Calculated properties

TiTa$_{3}$Nb$_{2}$ in Cmmm, (131) surface plane / DFT-PBEsol / specific surface energy 2.36 J m-2
La2GaN3 in C2/c, neutral N vacancy, N-rich / DFT-r2SCAN / formation energy E$_{f}$ 2.37 eV
Mg$_{2}$ZnO$_{3}$ in Immm / the study of doping limits (r2SCAN, against HSE06's band edges) / p-type pinning energy relative to the VBM 0.29 eV / n-type Fermi-level pinning position below the conduction band edge 0.92 eV
manganese gallium nitride in R-3m / revTPSS / ΔH$_{f}$ -0.36 eV per atom
MnRhAl2 in I4/mmm / DFT-r2SCAN / bulk modulus 142 GPa
Ca$_{6}$Sn$_{2}$O in Fm-3m / r2SCAN+rVV10 / volume per atom 26.1 Å3/atom
InSbSe in C2/m / r2SCAN+rVV10 / IP of the freestanding monolayer 5.173 eV / vacuum-level shift from one side of a freestanding layer to the other 0.00 eV / calculated bulk-to-monolayer band-gap widening 0.00 eV / net sheet magnetisation of a free-standing layer 0 μB per nm² / energy per unit area required to peel a layer from the bulk 18.7 meV Å⁻²
Mg$_{2}$ZnS$_{3}$ in Cmc2$_{1}$ / DFT-HSE06 / calculated E$_{g}$ 4.21 eV